Simulation summary

- Ac$_2$GeI$_2$ [R-3m]: r2SCAN+rVV10 formation enthalpy -1.46 eV/atom
- NaV2F5 [I4mm]: r2SCAN+U formation enthalpy -2.55 eV/atom
- BiGa$_3$InSb$_3$ [R3m]: r2SCAN+rVV10 formation enthalpy -0.14 eV/atom
- Gd$_2$GeOs [Amm2]: DFT (r2SCAN) formation enthalpy -0.48 eV/atom
- KTP-type KO$_5$PV: r2SCAN+U formation enthalpy -2.59 eV/atom
- KCuF4 [Cmcm]: DFT (r2SCAN) formation enthalpy -2.20 eV/atom
- BiKO$_2$ [R-3m]: r2SCAN+rVV10 formation enthalpy -1.43 eV/atom
- Br$_4$Cl$_2$MnNb [C2]: r2SCAN+U+rVV10 formation enthalpy -1.24 eV/atom
- Ni$_3$O$_8$PtRb$_3$ [C2/m]: r2SCAN+U formation enthalpy -1.14 eV/atom
- BaMg$_2$P$_2$ [I4/mmm]: r2SCAN+rVV10 formation enthalpy -1.11 eV/atom
- Li9(CN2)4(N3) [I-4]: DFT (r2SCAN) formation enthalpy -0.63 eV/atom
- AuS$_2$Tl [C2/m]: DFT (r2SCAN) formation enthalpy -0.21 eV/atom